Calculated properties

amorphous Si3N4 with 4.3 NH2 and 4.3 NH per nm², reaction [C4H10O3Si]H* + Ru(EtCp)2 → [C4H10O3Si]Ru(EtCp)* + EtCpH (Ru(EtCp)2 = bis(ethylcyclopentadienyl)ruthenium) at a full inhibitor layer of butyltrihydroxysilane (bound by Si(nBu)(OH)3 + NH2* → SiC4H11O3* + NH3; 3.4 per nm²), less one molecule per cell,, 1.16 nm² cell, gas at 10 Pa by transition-state theory on optB88-vdW//r2SCAN+rVV10 (remark: not checked against measurements; its edge-sharing tetrahedra may be unusually reactive; one patch of a glass that a learned potential made; the reference layer relaxed to a lower form; the slab has a lower form; with estimated vibrations) => Arrhenius activation energy of the reaction from the adsorbed state (250 °C) 2.06 eV, log10 of the rate constant of the reaction from the adsorbed state in s⁻¹ (250 °C) -6.9, log10 of the reverse rate constant in s⁻¹ (250 °C) 4.7, Arrhenius activation energy of desorption of the gaseous product (250 °C) 1.86 eV, log10 of the rate constant of desorption of the gaseous product in s⁻¹ (250 °C) 0.5, log10 of the forward rate per site in s⁻¹, ignoring the reverse reaction (250 °C) -7.1
amorphous oxide of In and Zn in the atomic ratio 1:5, Zn atom (bonded to 4 O; 3.59 Å from the defect) at interstitial H (charge -1; as a hydroxyl; nearest metals Zn at 2.4 Å, Zn at 2.5 Å, In at 2.6 Å, Zn at 2.7 Å and In at 2.9 Å) by r²SCAN (remark: not checked against measurements; a learned potential made the glass; it may ionize in a larger cell; metals trap two of the electrons, and in HSE06 such forms are almost never as stable as charge +1; without the cell's charged background, about 0.2 eV higher per unit of positive charge; with the core hole its sign may differ) => initial-state Zn 1s binding-energy shift (relative to its element's mean in the defect-free film) 0.17 eV, initial-state Zn 1s binding-energy shift (relative to the same atom without the defect) 0.02 eV
rutile MgF2 (P42/mnm), Zn on Mg's site by DD-RSH-CAM => emission width at 300 K (electron capture at charge +1) 1.01 eV
the gas-phase addition OsO4 + H2 → OsO2(OH)2 by transition-state theory with Eckart tunneling on CCSD(T)//ωB97X-D3(BJ) (remark: not checked against measurements; may be far slower at low pressure; its basis overbinds saddles with such heavy atoms, so the barrier is probably too low) => log10 of the rate constant in cm³ molecule⁻¹ s⁻¹ (100 °C, high-pressure limit) -26.4, log10 of the rate constant in cm³ molecule⁻¹ s⁻¹ (200 °C, high-pressure limit) -23.4, log10 of the rate constant in cm³ molecule⁻¹ s⁻¹ (300 °C, high-pressure limit) -21.4, log10 of the rate constant in cm³ molecule⁻¹ s⁻¹ (400 °C, high-pressure limit) -19.9